Simulation summary

Q: What does vdW-DF-C09 give for Au2SnS3 [Cc, #9] (remark: doubtful: the gap is so narrow that the bands may be crossed or inverted)?
A: The computed smallest direct gap is 0.235 eV.

Q: What does TPSSh give for Y3Sc2InN6 [C2/m, #12] (+3.6% uniaxial strain along [010], other dimensions held)?
A: The computed smallest direct gap is 1.368 eV.